Simulation summary

When HCO adsorbed on Ru(0001) already carrying 5.9 CH3 adsorbates per square nanometre (surface cell area 1.02 nm²) is calculated with rev-vdW-DF2 (remark: this method missed its lab check on clean surfaces; an adsorbed state may be short-lived), the formation energy w.r.t. CH4(g) + H2O(g) + H2(g) is 1.20 eV and the adsorption energy relative to that on the clean surface (positive = destabilized) is 0.06 eV.